Ag4Sn intermetallic (I4/m), (110) slab, 4.6-Å-thick slab by HSE06 -> calculated band gap E_g 0.00 eV
CoPd2Ni intermetallic (R3m), (11-20) slab, 5.3-Å-thick slab by PET-OMat-S (machine-learned potential) -> surface energy per unit area 1.73 J m-2
Zr6C4NO (C2/m) by r2SCAN -> volumetric mass density 6.781 g/cm3, mean nearest-neighbour distance 2.290 Å, a 5.722 Å, unit-cell edge length b 9.928 Å, c-axis length 5.720 Å, interaxial angle β in the conventional cell 109.5 degrees
LaZnIn (P63mc), Cd substituting for Zn, 1 in 8 by MS0 (remark: doubtful: it includes the strain energy of another functional's geometry) -> substitutional energy -0.09 eV
rubidium gold oxide Rb5Au3O2 (Pbam), (100) slab, 7.3-Å-thick slab by PBEsol -> valence band maximum below the vacuum level 2.69 eV
beryllium mercury sulfide BeHgS2 (Pmn21), (100) slab, 3.7-Å-thick slab by r2SCAN -> surface energy per unit area 0.25 J m-2
VMoS3Se (Cm) by r²SCAN+D3(BJ) -> a 25.01 Å, unit-cell edge length b 3.202 Å, c-axis length 5.560 Å, volumetric mass density 4.917 g/cm3, mean nearest-neighbour distance 2.374 Å, interaxial angle β in the conventional cell 102.3 degrees
Ti5VGa6 intermetallic (Immm) by BEEF-vdW -> density of states within about 0.4 eV of the Fermi energy 0.705 states/eV per atom
YCrPt6 intermetallic (P4/mmm) by HSE06 -> max. atomic spin moment m_s 3.465 μ_B
HfZr3S6 (C2/m), Te substituting for S (site 2 of 2), 1 in 18 by AM05 (remark: doubtful: it includes the strain energy of another functional's geometry) -> substitutional energy 1.88 eV
NbPd8 intermetallic (I4/mmm), (100) slab, 16.5-Å-thick slab by r²SCAN+D3(BJ)-ATM (remark: doubtful: it includes the strain energy of another functional's geometry) -> surface energy per unit area 2.21 J m-2
Co2PtNi2 intermetallic, (110) slab, ca. 7 Å thick, in the ordered crystal's own setting, outermost Pt sites occupied by Mn by r2SCAN -> total magnetic moment per atom 1.51 μB/atom
AlGaIn2NP3 (Cm) by HSE06 -> calculated band gap E_g 0.18 eV
Ge11Si (C2), neutral vacant Si site, silicon-rich, 48 atoms/cell by LDA (remark: doubtful: it includes the strain energy of another functional's geometry) -> formation energy 2.05 eV
magnesium lead sulfide Mg2PbS3 (P-3m1) by PBEsol (remark: without LO-TO splitting) -> top zone-centre optical mode 344 cm⁻¹
gray tin (Sn), substitutional Ir, 1-in-32 replacement by r²SCAN+SOC -> density of states within about 0.4 eV of the Fermi energy 0.210 states/eV per atom